DFT-HSE06 predicts that a (10-10)-oriented surface of IrTiSc in P-62m (9.4 Å film) has a theoretical band gap of 0.00 eV.